Computed values

BaIrNiZn intermetallic (#160) was studied in MACE-MPA-0 (machine-learned potential), where its elastic constant C44 equals 8.08 GPa and its Poisson's ratio (Hill average) equals 0.352.
HfRhPtAu intermetallic (#47) was studied in HSE06, where its density of states within about 0.2 eV of the Fermi level equals 0.069 states/eV per atom, its shear modulus (Hill average) equals 108.4 GPa, its Young's modulus (Hill average) equals 279.9 GPa, its Poisson's ratio (Hill average) equals 0.291, its longitudinal speed of sound in a polycrystal equals 4.604 km/s and its transverse speed of sound in a polycrystal equals 2.501 km/s.
niobium vanadium carbide (NbV2C2) (#166) was studied in PET-OMAD-S (machine-learned potential), where its bulk modulus equals 231 GPa.
Within N12-SX, Mg2CaNAs (#123) (on the lattice of CaMg2NSb) is found to have a computed band gap of 0.54 eV.
Within PBEsol, lanthanum nickel borocarbide (LaNi2B2C) (#139) is found to have a density of states within about 0.2 eV of the Fermi level of 0.375 states/eV per atom.
RbGeH2 (C2) was studied in r2SCAN+SOC, where its formation energy equals -0.20 eV/atom.
copper zinc silicide (CuZn2Si) (#25) was studied in PBEsol, where its density of states within about 0.2 eV of the Fermi level equals 0.305 states/eV per atom, its mean Fermi velocity equals 9.246 10⁵ m/s, its shear modulus (Hill average) equals 9.52 GPa, its Young's modulus (Hill average) equals 27.60 GPa, its Drude plasma energy (mean over directions) equals 8.283 eV and its Poisson's ratio (Hill average) equals 0.450.
Within PBEsol, B19 PtTi (+1.12% shear strain between [100] and [010]) is found to have a lowest optical phonon at the zone centre (negative if imaginary) of 71.25 cm⁻¹.
gadolinium oxyselenide (Gd2O2Se) (#164) was studied in HSE06, where its magnetic moment equals 2.80 μB/atom.
scandium nickel arsenide (ScNiAs) (#216) was studied in M06-HF, where its computed smallest direct gap equals 4.943 eV.
Within PET-OMat-S (machine-learned potential), hafnium platinum germanide (HfPtGe2) (#129) is found to have a lowest optical phonon at the zone centre (negative if imaginary) of 51.37 cm⁻¹.
Ca2LaSc intermetallic (#99) was studied in rMS-RPBEl, where its density of states within about 0.2 eV of the Fermi level equals 1.138 states/eV per atom.
BaLaAuGa intermetallic (#216) was studied in r²SCAN, where its formation energy equals -0.56 eV/atom.
Cd5S2Se2Te (#160) was studied in AM05, where its computed band gap equals 0.00 eV.
potassium lanthanum niobium oxide (KLa2NbO6) (#12) was studied in HSE06, where its lowest optical phonon at the zone centre (negative if imaginary) equals 91.60 cm⁻¹.
Within LDA, scandium zinc gallium oxide (ScZn3GaO6) (#160) is found to have a computed band gap of 1.63 eV.